Simulation summary

According to r2SCAN, h-InYO3 has an electronic permittivity of 4.05, a lowest optical vibration at Γ of 76 cm⁻¹ and a highest vibration at Γ, with the longitudinal shift of 650 cm⁻¹. At the r2SCANh level, the lanthanum silver oxide LaAgO2 in R-3m shows an electronic permittivity of 4.23, a lowest optical vibration at Γ of 85 cm⁻¹ and a highest vibration at Γ, with the longitudinal shift of 622 cm⁻¹. According to HSE06, on the structure from r2SCAN+U, galaxite (Al2MnO4) has an electronic permittivity of 3.25. At the HSEsol level, the cesium telluride Cs2Te2 in Pbam shows an electronic permittivity of 4.83, a lowest optical vibration at Γ of 26 cm⁻¹ and a highest vibration at Γ, with the longitudinal shift of 184 cm⁻¹. According to r2SCANh, Al2BP3O12 in P63/m has an electronic permittivity of 2.54, a lowest optical vibration at Γ of 107 cm⁻¹ and a highest vibration at Γ, with the longitudinal shift of 1513 cm⁻¹. According to r2SCANh, Ti6Sr2O11N2 in C2/m has an electronic permittivity of 5.34, a lowest optical vibration at Γ of 72 cm⁻¹ and a highest vibration at Γ, with the longitudinal shift of 933 cm⁻¹. According to HSEsol, Aurivillius-phase Nb2Bi2BaO9 has an electronic permittivity of 5.57, a lowest optical vibration at Γ of -73 cm⁻¹ and a highest vibration at Γ, with the longitudinal shift of 827 cm⁻¹. According to r2SCANh, MgHgZn2S4 in I-4 has an electronic permittivity of 5.27, a lowest optical vibration at Γ of 55 cm⁻¹ and a highest vibration at Γ, with the longitudinal shift of 379 cm⁻¹. According to r2SCAN, the zinc telluride ZnTe has an electronic permittivity of 7.82. Experiment gives it an electronic permittivity of 7.3 (cubic, 300 K). According to r2SCANh, Ca5Ge3O11 in P-1 has an electronic permittivity of 3.05, a lowest optical vibration at Γ of 32 cm⁻¹ and a highest vibration at Γ, with the longitudinal shift of 865 cm⁻¹. At the r2SCANh level, AlGeO3 in P-31m shows an electronic permittivity of 3.20, a lowest optical vibration at Γ of 205 cm⁻¹ and a highest vibration at Γ, with the longitudinal shift of 871 cm⁻¹. At the r2SCANh level, the rubidium terbium oxide RbTbO2 in R-3m shows an electronic permittivity of 3.38, a lowest optical vibration at Γ of 69 cm⁻¹ and a highest vibration at Γ, with the longitudinal shift of 508 cm⁻¹.